DFT results

Crystal	Theory	Remark	Result
P63/mmc WS2 (0001) deposited on R-3c Ga2O3 (0001)	r2SCAN+rVV10 with HSE06 band edges	-	E_v(WS2) - E_v(Ga2O3) 1.78 eV; E_c(WS2) - E_c(Ga2O3) -1.35 eV
C15 ErPt2(110) surface	r2SCAN	-	work function 4.09 eV
Zr/Ge (100) interface	r2SCAN with HSE06 band edges	-	Schottky barrier height for electrons 0.287 eV; Schottky barrier height for holes 0.366 eV
junction between AgNbO3 and NaSbO3, strained to SrTiO3 (001)	a dielectric-dependent hybrid+SOC	this method failed a lab check: barrier for electrons	E_c(NaSbO3) - E_c(AgNbO3) -0.431 eV